{"formula": "O vacancy near the amorphous SiO2/β-Ga2O3(-201) interface", "case": "6.1 Å into the β-Ga2O3 from interface 2, at a site bonded to 4 Ga", "xc": "TASK", "remark": "one site in one model; a metastable level in HSE06; not converged with the cell's size; an unsure charge correction; the same calculation in HSE06 missed its lab check", "(+2/+1) CTL referenced to the VBM of β-Ga2O3 [eV]": 3.03}